First-principles data

At the PBEsol+SOC level, Ru(Ta) in 2H-TaSe2 (1-in-8 replacement) shows a N(E) within ~0.4 eV of EF of 0.458 states/eV per atom, a net spin magnetic moment per cell of 0.216 μB and a maximum spin magnetic moment on a single atom of 0.039 μB. According to r²SCAN, neutral V(Ni) (next to 3 Fe, 5 Ni and 4 Pt) in monoclinic Fe2Pt4Ni5 (C2/m) (vs. pure elements, 33 atoms/cell) has a formation energy of 1.51 eV. At the rVV10 level, neutral Hg(Te) in monoclinic HgTeSe2 (C2/m) (vs. pure elements, 36 atoms/cell) shows a formation energy of -0.02 eV. According to r²SCAN, rhombohedral RbYIn2I6 (R3) has a formation energy of -1.34 eV/atom. According to r²SCAN, the (110) facet of tetragonal Ta2Ru3 (I4/mmm) (slab thickness = 6.7 Å) has a surface energy σ of 2.59 J/m^2. At the PBEsol+DMFT level, neutral V(Al) (site 6 of 8) in triclinic IrRh2Al8 (P1) (33 atoms per supercell) shows a largest paramagnetic-state d-shell local moment at long times of 0.041 μB and an instantaneous d-shell moment (maximum over sites) of 1.119 μB. At the vdW-DF3-opt2 level, tetragonal YSc2In2N5 (I4/mmm) shows a hole conductivity effective mass (directional harmonic mean) of 0.325 m₀. According to LDA, the (100) surface of HfZrSn2S8 (I-4m2) (8.3 Å film) has a valence band maximum below the vacuum level of 6.02 eV. According to HSE, tetragonal Pd5Se8 (I-4m2) has a N(E) within ~0.4 eV of EF of 0.230 states/eV per atom. According to MS-PBEl, O substituting for C (site 2 of 8) in TaNbC2 (R3m) (12.5% O) has a N(E) within ~0.4 eV of EF of 0.354 states/eV per atom. At the SevenNet-0 (machine-learned potential) level, orthorhombic Ta7NbPb (Imm2) shows a polycrystalline transverse sound velocity of 1.216 km/s and a Debye temperature derived from elastic moduli of 155.1 K. According to PBE0, trigonal SnSi11 (P31m) has a calculated widest DOS gap near the Fermi level EF of 1.730 eV and a calculated HOMO-LUMO energy gap ΔEHL of 1.730 eV.